Calculated properties

crystal; space group; system; method; remark; result; observed
monoclinic Ti2PdSi2; C2/m, monoclinic; -; BEEF-vdW; -; DOS near EF (about ±0.4 eV) 0.634 states/eV per atom; -
orthorhombic Nb3HfO8; Pmmm, orthorhombic; -; TPSS; -; calculated band gap 0.00 eV; -
(0001)-oriented rhombohedral Fe surface; R-3m, rhombohedral; 13.5 Å film; DFT (r2SCAN); -; γ_surf 2.96 J/m²; Fe (bcc, Im-3m): mean surface energy 2.1 J/m²
tetragonal VPd14Ga; P4/mmm, tetragonal; -; hybrid DFT (HSE06); -; DOS near EF (about ±0.4 eV) 0.715 states/eV per atom; -
rhombohedral Mo3W3Si2; R32, rhombohedral; -; PET-OMat-S (machine-learned potential); -; "VRH shear modulus G 148.2 GPa; Young's modulus (Voigt–Reuss–Hill average) 374.6 GPa; maximum zone-centre phonon frequency ω_max of the modelled cell 320.3 cm-1; energy of mixing ΔE_mix (reference states: Mo3Si and W3Si, both in space group Pm-3n) -0.365 meV per atom; ν_VRH 0.264; polycrystalline longitudinal elastic wave velocity vl 6.098 km/s"; -
Sr2Cu3InSn4; C222; -; optB88-vdW; -; DOS near EF (about ±0.4 eV) 0.325 states/eV per atom; -
Sn4Te5; P-3m1; S substituting for Te (site 1 of 3), 5% S; hybrid DFT (HSE06); -; DOS near EF (about ±0.4 eV) 0.380 states/eV per atom; -
tetragonal FeCo5Ga4; P4/mmm, tetragonal; -; hybrid DFT (HSE06); -; calculated band gap 0.00 eV; -
W2MoVS8; Imm2; As substituting for S (site 3 of 4), 1 in 16; HSE06+D3(BJ); doubtful: the cells may differ in a second way, such as a distortion that only some of them made, so their differences needn't come from the stated change; DOS near EF (about ±0.4 eV) 0.250 states/eV per atom; -
trigonal Al2BP2As; P3m1, trigonal; Sb at the As position (next to 4 Al), 1 in 8; SCAN+rVV10; -; "calculated width of the largest electronic gap close to EF 0.299 eV; calculated HOMO-LUMO gap 0.299 eV"; -
rhombohedral NbSn2S6; R-3, rhombohedral; 2D slab, 2 layers; r²SCAN+D3(BJ); -; calculated band gap 0.00 eV; -
trigonal Al4PAs3; P3m1, trigonal; S at the As position (site 2 of 3), 1 in 12; WC; doubtful: it includes the strain energy of another functional's geometry; energy of substitution 0.14 eV; -
hexagonal TaNb2MoS8; P-6m2, hexagonal; Sc at the Ta position, 1 in 4; rVV10; -; energy of substitution -0.52 eV; -
Ta2Ga; I4/mmm; -; N12; -; volume 16.8 Å3/atom; -
rock salt VN; Fm-3m, cubic; -; SCAN; -; "reflectivity at 589 nm 83.70 %; 589 nm refractive index 0.754; extinction coefficient k at 589 nm 3.928; 193 nm refractive index 2.680; extinction coefficient k at 193 nm 1.927"; -
(010)-oriented monoclinic AgZnInTe3 surface; Cm, monoclinic; 4.5 Å film; DFT (PBEsol); -; calculated minimum vertical band gap 1.392 eV; -
monoclinic FePSe; P21/c, monoclinic; neutral P vacancy, 48-atom cell, from the pure elements; r²SCAN+rVV10; doubtful: it includes the strain energy of another functional's geometry; formation energy E_f -2.23 eV; -
rhombohedral In2Al2BAs5; R3m, rhombohedral; Pb at the In position (site 2 of 2), 1 in 8; DFT (r2SCAN); -; "lattice parameter a 4.034 Å; lattice constant c 50.13 Å; average distance from the dopant site to its 4 nearest neighbors 2.713 Å; relative change in mean atomic volume 1.009 %"; -
hexagonal Ba6Zn6Ge3Sn2Si; P-62m, hexagonal; -; AM05; -; DOS near EF (about ±0.4 eV) 0.406 states/eV per atom; -
tetragonal TiNbRu2; P4/mmm, tetragonal; -; hybrid DFT (HSE06); -; DOS near EF (about ±0.2 eV) 0.591 states/eV per atom; -
(110)-oriented tetragonal Ti5NbCo4 surface; P4/mmm, tetragonal; 4.2 Å film; DFT (r2SCAN); doubtful; "DOS near EF (about ±0.2 eV) 0.704 states/eV per atom; degree of spin polarisation around EF 2.60 %; maximum spin magnetic moment on a single atom 1.092 μ_B"; -
hexagonal SrNi2Ge; P63/mmc, hexagonal; Pd at the Ni position, 1 in 16; hybrid DFT (HSE06); -; DOS near EF (about ±0.4 eV) 0.424 states/eV per atom; -
tetragonal Sr8Sb5Te; I-4, tetragonal; -; hybrid DFT (HSE06); -; DOS near EF (about ±0.4 eV) 0.491 states/eV per atom; -
rhombohedral Ta5Ni8; R-3m, rhombohedral; -; DFT (r2SCAN); -; DOS near EF (about ±0.4 eV) 0.760 states/eV per atom; -